DFT results

compound & symmetry & system & theory & remark & result \\
\hline
the reaction Sc(N(CH3)2)3* → Sc(N(CH3)2)2* + N(CH3)2* on Al/Sc-terminated Al3Sc(111) precovered with 15.3 Al per nm² & - & 2.03 nm² cell & rev-vdW-DF2 & this method missed its lab check on clean surfaces' barriers; the surface itself rearranges; an adsorbed state may be short-lived; only an estimate, as no saddle converged & activation barrier from the adsorbed reactant 1.01 eV \\
substitutional nitrogen on the oxygen site with additional hydrogen in the vicinity of the amorphous Al2O3/bixbyite In2O3(001) interface & - & in bixbyite In2O3, 7.2 Å from interface 1 & r2SCAN & one site in one model; a metastable level in HSE06; the passivant doesn't stay bonded at the defect; a nearby site is lower; a lower state of another sort isn't counted; includes a wider rearrangement of the stack; an unsure charge correction; its depth differs with its charge; the same calculation in HSE06 missed its lab check & transition level above valence band of bixbyite In2O3 (+5/+4) 1.51 eV \\
α-cristobalite SiO2(101) with a single-silanol density of 4.9 nm⁻² & - & band of the Si-O stretch of O bonded to Hf and Si (mixed with the Hf-O stretch of O bonded to Hf and Si; one mode per cell) at the reacting site after the step O-Hf(OMe)3* + H2O → O-Hf(OH)(OMe)2* + MeOH (earlier: Hf(OMe)4 monomer binds at O-H and loses OMe as MeOH), 1.6 nm² per periodic cell & rev-vdW-DF2 & such values missed their lab check in r2SCAN+rVV10; the product may have lower forms & harmonic wavenumber 1009 cm-1 \\
third intermediate in the aqueous cleavage of the Si-Si bond of SiF2-Si on an edge of a ten-atom cage cut from silicon and capped with H, as on a (100) face (a cluster model of silicon) by NH2O⁻ & - & 3 further explicit waters, etchant at 1 mol/L, associative path; at this point: adduct & ωB97M-V/SMD//B3LYP-D4 & - & Si-Si Wiberg bond order (bond to the leaving group) 0.71; intrinsic atomic orbital charge on the central Si 1.38 e; intrinsic atomic orbital charge on the leaving Si -0.10 e \\
interstitially incorporated P in amorphous Ru72B28 & - & initial guess: largest voids, structure relaxed, mean across sites & r2SCAN & not checked against measurements; a learned potential made the glass & solution energy (against bulk P) -0.88 eV \\
GaN & - & Si(Ga)-Fe(Ga) pair, most stable configuration of each charge state & HSE06 & not checked against measurements & change in formation energy at a hydrostatic volume change of -1.5% (charge 0) -54 meV; change in formation energy at a hydrostatic volume change of +1.5% (charge 0) 50 meV; change in formation energy at -2% biaxial strain in the (001) plane (charge 0) -100 meV; change in formation energy at +2% biaxial strain in the (001) plane (charge 0) 65 meV; change in formation energy at -1% strain under uniaxial stress along [100] in the most favourable orientation (charge 0) -28 meV; change in formation energy at +1% strain under uniaxial stress along [100] in the most favourable orientation (charge 0) -4 meV \\
bare GaAs(110) surface & - & reaction Ga(CH3)3(g) → Ga(CH3)2* + CH3* (dissociative adsorption; Ga(CH3)2 goes to the Sb atom and CH3 to the Ga atom) at two bonded surface atoms (bare Ga and bare Sb), in-plane supercell area 1.35 nm² & transition-state theory on ωB97M-V//r²SCAN+rVV10 & r2SCAN+rVV10 missed its lab check on barriers & log10 of the rate of crossing the barrier in s⁻¹ (from the gas at 1 Torr, per free site, 400 °C) 3.5; log10 of the rate of crossing the barrier in s⁻¹ (from the gas at 1 Torr, per free site, 550 °C) 2.9; log10 of the rate of crossing the barrier in s⁻¹ (from the gas at 1 Torr, per free site, 700 °C) 2.4; log10 of the rate constant of crossing the barrier in s⁻¹ (from the adsorbed state, 400 °C) 10.7; log10 of the rate constant of crossing the barrier in s⁻¹ (from the adsorbed state, 550 °C) 11.1; log10 of the rate constant of crossing the barrier in s⁻¹ (from the adsorbed state, 700 °C) 11.3 \\
bare Cu(111) & - & O atom (bonded to C and Al) of intact adsorbed Al(OMe)3, coverage 1.14 per nm² & RPBE ΔSCF on r²SCAN+rVV10 geometries & not checked against measurements & core-level O 1s binding-energy shift (relative to O bonded to C and Al in gaseous Al(OMe)3, after adding the adsorbate-free surface's work function) -2.02 eV \\
4H-SiC & P63mc & Be on Si's site next to F on C's site, in its lowest form at each charge & r2SCAN & not checked against measurements & relaxation volume (charge +1, Fermi level at the valence band top) 1.6 Å³; relaxation volume (charge +1, Fermi level at the conduction band bottom) 2.0 Å³; slope of the formation energy with tensile biaxial strain in the (001) plane (charge +1, Fermi level at the valence band top) -61 meV/%; slope of the formation energy with tensile strain under uniaxial stress along [100] (charge +1, Fermi level at the valence band top, minimum over orientations) -38 meV/%; slope of the formation energy with tensile strain under uniaxial stress along [100] (charge +1, Fermi level at the valence band top, maximum over orientations) 4 meV/% \\
As substituting for one Ti atom at a depth of 0.8 Å in Si/Ti-terminated TiSi(210) & - & b shortest, a longest axis, As relaxes away from the substitutional position & r²SCAN+rVV10 on rescaled rev-vdW-DF2 geometries & the same calculation in rev-vdW-DF2 missed its lab check on pure metals & substitution energy (As taken from gaseous AsH3 minus 3/2 H2, Ti returned to solid Ti) 1.91 eV; segregation energy (from the like site 5.1 Å deep, negative if this site is favored) -1.74 eV \\
Br/Al(100) with 3.1 Br atoms nm⁻² adsorbed on the originally clean surface & - & removal of one surface atom as AlBr3(g), 1.27 nm² slab cell & r²SCAN+rVV10 & not checked against measurements; a rebuilt layer, which a real surface needn't reach; an upper bound & removal energy (at the easiest site found, with any ligands taken from the surface) 1.87 eV \\
amorphous form of Ga2O3 & - & Ga atom (neighbours O at 1.87, 1.88 and 1.90 Å; nearest metal Ga at 2.99 Å; 3.79 Å from the defect) with the most spin in its sphere at an O vacancy holding one H (charge 0; as H on metal; the missing O was bonded to 3 Ga; nearest metals Ga at 2.0 Å, Ga at 2.1 Å, Ga at 2.1 Å, Ga at 3.0 Å and Ga at 3.2 Å) & LAK on r²SCAN geometries & not checked against measurements; a learned potential made the glass; the isotropic part lacks core polarization; this form is never the stable one in HSE06 & isotropic ⁶⁹Ga hyperfine coupling 3636 MHz; principal ⁶⁹Ga hyperfine value (smallest in size) 3551 MHz; principal ⁶⁹Ga hyperfine value (middle in size) 3552 MHz; principal ⁶⁹Ga hyperfine value (largest in size) 3806 MHz \\
single Sb adatom on the Rh(111) surface & - & - & transition-state theory on RPBE with PBEsol's prefactor & the same calculation in r2SCAN+rVV10 missed its lab check on barriers & rate per path of hopping in the easiest direction (25 °C) 5.7e+08 s⁻¹; rate per path of hopping in the easiest direction (100 °C) 2.9e+09 s⁻¹; rate per path of hopping in the easiest direction (250 °C) 1.9e+10 s⁻¹; rate per path of hopping in the easiest direction (400 °C) 5.4e+10 s⁻¹ \\
rutile (TiO2) & - & Ir(Ti) center, μ_tot(q = 0) = 1 μB, μ_tot(q = -1) = 0 μB & HSE06 & depends on the cell's size; the host also self-traps holes; such energies were too low in their lab check & vertical emission energy if radiative (hole capture at charge -1) 1.21 eV; vertical photoionization energy (hole release from charge 0) 2.55 eV \\
bare MgO(100) & - & etch step CCl4(g) → CCl3 (on 2 Mg) + Cl (on 2 Mg), where the CCl3 is held only through its Cl, with no bond from its C to the surface (CCl4 breaking its C-Cl bond), 1.41 nm² cell & r²SCAN+rVV10 & the saddle may be that of another motion; charges from the smooth valence density & Bader charge of the reacting Mg atom at the transition state 1.68 e; Bader charge of the reacting O atom at the transition state -1.66 e; Bader charge of the reacting C atom at the transition state 0.34 e; Bader charge of the reacting Cl atom at the transition state -0.51 e \\
cubic Y2O3 & - & Al(Y) center, 6-fold O-coordinated Y site, mean distance 2.28 Å, total magnetic moment 1 μB for q = +1 and 0 μB for q = 0 & r2SCAN & from an extrapolated curve; such values missed their lab check & relaxation energy (charge +1, from the geometry of charge 0) 0.69 eV; Huang Rhys factor (charge +1, from the geometry of charge 0) 17 \\
amorphous phase of In-Ga-Zn-O with 2:1:3 cation stoichiometry & - & H atom (neighbours Zn at 1.76 Å (which has 3 O), In at 1.84 Å (4 O); nearest O at 2.79 and 2.80 Å) at an O vacancy holding one H (charge +1; as H on metal; the missing O was bonded to 2 In and 2 Zn; nearest metals Zn at 1.8 Å, In at 2.0 Å, In at 2.5 Å, Zn at 2.7 Å and In at 3.5 Å) & HSE06 on r²SCAN geometries & such values missed their lab check, which had only other elements; a learned potential made the glass & quadrupole coupling C_Q of ²H 0.077 MHz; field-gradient asymmetry η 0.01 \\
amorphous InGaZnO4 & - & Ga atom (bonded to 4 O; to 5 O without the defect; 3.23 Å from the defect) at an O vacancy with one H 2.2 Å away (charge -1; as H on metal; the missing O was bonded to 1 Ga and 2 Zn; the metals nearest to the vacant site are Zn at 1.6 Å, Ga at 1.7 Å, Zn at 1.7 Å, Zn at 2.7 Å and Zn at 3.3 Å) & LAK on r²SCAN geometries & such values missed their lab check; a learned potential made the glass; it may ionize in a larger cell; metals trap two of the electrons, and in HSE06 such forms are almost never as stable as charge +1 & quadrupole coupling C_Q of ⁷¹Ga -12.5 MHz \\
gas-phase dissociation Sb(OH)(OiPr)2 → Sb(OH)(OiPr) + OiPr & - & - & r²SCAN-D4//ωB97X-D3(BJ) & not checked against measurements & bond dissociation energy at 0 K 3.21 eV \\
rocksalt PbSe & Fm-3m, no. 225 & As(Se) center, under the most favourable growth conditions for the dopant, Δμ_As = 0 eV and Δμ_Se = -1.16 eV relative to the elemental phases & r²SCAN+rVV10 with HSE06 band edges + a hydrogenic model with r²SCAN's band mass & not checked against measurements & formation energy with Fermi level at valence band top (charge 0) 0.53 eV \\
aqueous Si(GeH3)(OH)2-GeH3 + F⁻ reaction (Si–Ge cleavage, SiGe cluster model) & - & associative path, 1 extra explicit water, 1 M etchant & ωB97M-V/SMD//B3LYP-D4 & this method missed its lab check; with so few waters the separated reactants lie too high, so the etchant seems too reactive & Gibbs energy of the product complex relative to the separated reactants (25 °C) -97.1 kJ/mol \\
hexagonal La2O3 & P-3m1 & Al on La's site next to a vacancy of O, charge -2, spin 1, on the O site with 4 La at a mean 2.39 Å, about C1 symmetry, nucleus: La with 6 O at 2.35 to 2.84 Å, 3.83 Å from the atom with the most spin & r²SCAN on HSE06 geometries & the ground state is unsure; probably depends on the cell's size & net spin on the atom (in its Voronoi cell) 0.135 electrons \\
substrate-free HfO2 film 8 cation layers thick, cut parallel to the (011) plane of the non-polar Pbcn crystal & - & Miller indices referred to a 4.9 × 5.7 × 5.2 Å cell, 2 H2O adsorbed per 38 Å² surface cell on each side & r²SCAN+rVV10 & not checked against measurements; sensitive to the arrangement of H & spacing between cation layers 7 and 8 (counted from the face with the higher vacuum level) 1.863 Å \\
Pca2₁ HfO2 with 12.5% Ti on the cation sites & - & coherent with the (001) plane of the polar phase at -2% biaxial strain, in its own most stable orientation, one SQS supercell (Hf28Ti4O64) & HSE06 on r²SCAN+rVV10 geometries & not checked against measurements & calculated band gap (counting any defect levels) 4.61 eV \\
bare GaP(110) slab & - & etch step *GaCl + Cl2(g) → *GaCl-Cl + Cl (on 1 P), where Cl is shared with Ga (Cl2 splitting its Cl-Cl bond; once the site has reacted with 1 Cl2), A_cell = 1.25 nm² & HSE06-D3(BJ)//r²SCAN+rVV10 & not checked against measurements & adsorption energy before reaction (negative if bound) -0.52 eV; reaction energy (from the separated reactants to the product) -2.02 eV \\
Ge & - & N(Ge)-B(Ge) pair, at the measured lattice, charge 0, C3v symmetry, local vibrational mode: the highest of 3, 2-fold degenerate & HSE06 & - & harmonic wavenumber (64-site cell, one k-point) 637 cm-1 \\
cubic In2O3 & - & F(i)-Mo(In) pair, charge +1, spin 1/2, on the In site with 6 O at a mean 2.19 Å, about C1 symmetry, nucleus: Mo with 6 O at 1.85 to 2.18 Å and 1 F at 2.07 Å, part of the defect and with the most spin & DD-PBE0 on HSE06 geometries & transition-metal guests' couplings missed their lab check; the orbital term is left out, and may be large & isotropic ⁹⁵Mo hyperfine coupling a 101 MHz; axial ⁹⁵Mo hyperfine coupling b (A∥ = a + 2b) 34.8 MHz \\
an antiparallel bilayer of MgCl2 on ZrS2 in AbC AcB stacking & - & sites lettered from the bottom, anions in capitals, strained to a common lattice & optB86b-vdW & not checked against measurements & interlayer spacing between the facing atomic planes 3.046 Å; electrostatic potential step (vacuum above minus below) 94.1 mV; interlayer shear mode of rigid layers 20.2 cm-1; interlayer breathing mode of rigid layers 42.2 cm-1 \\
ZrSiO4 & I41/amd & N on O's site next to P on Si's site, charge -1, spin 1/2, about C1 symmetry, nucleus: O with 1 Si at 1.61 Å and 2 Zr at 2.19 to 2.20 Å, 2.2 Å from the atom with the most spin & r²SCAN on HSE06 geometries & this charge is never the stable one & net spin on the atom (in its Voronoi cell) 0.030 electrons \\
the reaction SiF3N(CH3)2* → N(CH3)2* + SiF3* on Si-terminated HfSi(210) (axes b < c < a) & - & - & rev-vdW-DF2 & DFT didn't follow the whole path & N-Si distance in the transition state (breaking bond) 2.48 Å; magnitude of the transition state's imaginary frequency (rigid slab) 177 cm-1; net Bader charge on the adsorbate in the transition state -0.94 e; zero-point correction to the forward barrier -0.06 eV \\
the first transition state in the aqueous cleavage of the Si-C bond of Si(OH)2F-CH3 (a cluster model of a low-k organosilicate) by two HF & - & 3 further explicit waters, etchant at 1 mol/L, its parts already together, associative path; at this point: Si-F forms & B3LYP-D4/C-PCM & - & Si-C distance (bond to the leaving group) 1.848 Å; magnitude of the imaginary frequency 145 cm-1; Si-F distance (forming bond) 2.261 Å; angle between the forming bond and the bond to the leaving group 83 degrees \\
w-Al0.083In0.917N with a 180° domain wall on (11-20) & - & armchair inversion domain wall, one random 240-site supercell & LDA on r²SCAN+rVV10 geometries & not checked against measurements & wall energy 262 mJ/m²; mean barrier for the wall to move one step, held flat 224 mJ/m² \\